Calculated properties

α-cristobalite SiO2(101) with 4.9 single silanols per nm², reaction O-WF5* + GeH4 → O-WHF4* + GeH3F (ligand swap with a co-reactant; following O-H* + WF6 → O-WF5* + HF; the grafted W is bonded to one O of the surface), 1.63 nm² cell / r2SCAN+rVV10 (remark: not checked against measurements) / activation barrier from the adsorbed state 1.32 eV / energy of the transition state above the separated reactants 1.04 eV / ΔE‡_rev (adsorbed products) 0.50 eV / maximum uphill energy along the full pathway through desorption, from any state to any later one 1.62 eV
Si(111), with one H on each top Si atom, etch step (*Si)Si(OH)3 + HCl(g) → *SiH + SiCl(OH)3(g) (HCl breaking the last Si-Si back bond), 1.15 nm² cell / HSE06-D3(BJ)//r2SCAN+rVV10 with a CCSD(T) cluster correction (remark: r2SCAN+rVV10 missed its lab check on barriers) / energy barrier from the adsorbed reactants to the transition state 1.57 eV / ΔE_TS vs. isolated reactants 1.24 eV / ΔE‡_rev (adsorbed products → TS) 2.26 eV